First-principles data

MS-B86bl gives C_N in monoclinic ZnN₂F₂ [#12] (site fraction 1/14) (remark: doubtful: it includes the strain energy of another functional's geometry) a substitutional energy of 4.3 eV.

PET-MAD-S 1.6+D3(BJ) (machine-learned potential) gives Ge substituting for As (site 1 of 6) in In2Ga5PAs6 [Cm] (1 in 18) a substitutional energy of 1.2 eV.

DFT-r2SCAN gives Mn_Zn (site 1 of 2) in rhombohedral ordered Cd₀.₄Zn₀.₆O [#166] (site fraction 1/12) a substitutional energy of -0.8 eV.

mBEEF gives Cd_Mg (site 2 of 3) in hexagonal Mg₇Sb [#187] (site fraction 1/42) (remark: doubtful: it includes the strain energy of another functional's geometry) a substitutional energy of -0.2 eV.

DFT (LDA) gives Se substituting for S (site 1 of 2) in SnS [P4/m] (1 in 16) a substitutional energy of 0.2 eV.

TM predicts that Cd_Sc in cubic Sc₂Mn₂O₇ [#227] (site fraction 1/8) (remark: doubtful: it includes the strain energy of another functional's geometry) has a substitutional energy of 7.4 eV.

HSE06+D3(BJ) predicts that C_N (site 1 of 3) in monoclinic N₅S₅Cl [#15] (site fraction 1/20) (remark: doubtful: it includes the strain energy of another functional's geometry) has a substitutional energy of 2.5 eV.

PET-OMat-S+D3(BJ) (machine-learned potential) gives Ti_Cu in chalcopyrite CuAlSe₂ [#122] (site fraction 1/10) a substitutional energy of 0.9 eV.

MACE-MPA-0 (machine-learned potential) predicts that P_O (site 2 of 3) in orthorhombic GeO₂ [#40] (site fraction 1/24) has a substitutional energy of 4.3 eV.

SOGGA gives Co_Au in trigonal Ba₃Au₂Zn₂As₄ [#164] (site fraction 1/6) (remark: doubtful: it includes the strain energy of another functional's geometry) a substitutional energy of 1.3 eV.

DFT-PBEsol predicts that Ta_Cu in ilmenite-type CuVO₃ [#148] (site fraction 1/8) (remark: doubtful: the cell isn't fully relaxed) has a substitutional energy of -3.5 eV.

DFT-PBEsol gives Na_Ba in orthorhombic BaMgTe₂O₇ [#40] (site fraction 1/4) (remark: doubtful) a substitutional energy of 5.6 eV.

WC gives P_Se (site 2 of 3) in monoclinic Mg₂CdSe₃ [#9] (site fraction 1/18) (remark: doubtful: it includes the strain energy of another functional's geometry) a substitutional energy of 2.9 eV.

rVV10 gives Ca_In (3-fold site) in rhombohedral In₃Se₄ [#166] (site fraction 1/12) (remark: doubtful) a substitutional energy of -2.5 eV.

optB88-vdW gives C substituting for N in Zr5Ge3N [P63/mcm] (1 in 4) (remark: doubtful: it includes the strain energy of another functional's geometry) a substitutional energy of 2.0 eV.

SevenNet-0 (machine-learned potential) gives Ru substituting for Fe (site 3 of 3) in W2Fe3Al2 [R3m] (1 in 12) a substitutional energy of -0.2 eV.

DFT (LDA) predicts that Ga_Al (site 2 of 5) in monoclinic CoAl₇ [#10] (site fraction 1/28) (remark: doubtful: it includes the strain energy of another functional's geometry) has a substitutional energy of 0.0 eV.

WC gives Ru substituting for Mg in wolframite-type MgMoO4 [P2/c] (1 in 4) (remark: doubtful: it includes the strain energy of another functional's geometry) a substitutional energy of 5.1 eV.

DFT-HSE06 gives Cd_V in A15 V₃Pd (site fraction 1/24) a substitutional energy of 0.9 eV.

DFT-HSE06 gives Li_Ni in triclinic RuPtNi₂Si₈ [#2] (site fraction 1/6) (remark: doubtful: it includes the strain energy of another functional's geometry) a substitutional energy of 2.6 eV.

DFT-PBEsol predicts that Ta_Sn in hexagonal Cu₃Sn [#194] (site fraction 1/6) (remark: doubtful) has a substitutional energy of 1.4 eV.

r2SCAN+D3(BJ)-ATM predicts that Ga substituting for Mo in Mg2Mo3O8 [P63mc] (1 in 6) (remark: doubtful: a label or description may not fit the structure that was computed) has a substitutional energy of 1.1 eV.

DFT-PBEsol predicts that Au substituting for Sc in wolframite-type ScNbO4 [P2/c] (1 in 4) (remark: doubtful: the cell isn't fully relaxed) has a substitutional energy of 10.8 eV.

DFT (LDA) gives Ni_Cu in cubic HfCu₄Al [#216] (site fraction 1/16) (remark: doubtful: it includes the strain energy of another functional's geometry) a substitutional energy of -0.8 eV.

DFT-r2SCAN predicts that P_S in tetragonal CaCu₂GeS₄ [#121] (site fraction 1/16) has a substitutional energy of 1.6 eV.

SevenNet-0 (machine-learned potential) predicts that Ru_Si (site 1 of 2) in kyanite (Al₂SiO₅) (site fraction 1/4) has a substitutional energy of 7.7 eV.

DFT-HSE06 gives In_Pd (next to 7 Al, 1 Hf and 6 Pd) in trigonal HfPd₃Al₂ [#164] (site fraction 1/18) (remark: doubtful: it includes the strain energy of another functional's geometry) a substitutional energy of 2.3 eV.

DFT-r2SCAN gives Ga_In in chalcopyrite AgInS₂ [#122] (site fraction 1/10) a substitutional energy of -0.2 eV.

PET-OMat-S (machine-learned potential) predicts that P_Se (site 1 of 5) in trigonal ordered PtS₀.₂₅Se₁.₂₅Te₀.₅ [#156] (site fraction 1/15) (remark: doubtful: it includes the strain energy of another functional's geometry) has a substitutional energy of 0.4 eV.

r2SCAN+rVV10 gives Mn_Fe in rhombohedral Mg₂FeTaO₆ [#146] (site fraction 1/4) (remark: not the ground state; doubtful: it includes the strain energy of another functional's geometry) a substitutional energy of -0.9 eV.

DFT-r2SCAN gives In_Al (6-fold site) in mullite-type Bi₂Al₄O₉ (site fraction 1/8) a substitutional energy of 4.5 eV.

PET-OMat-S (machine-learned potential) gives Hf_Co in tetragonal CoSn₂ [#140] (site fraction 1/8) a substitutional energy of 0.1 eV.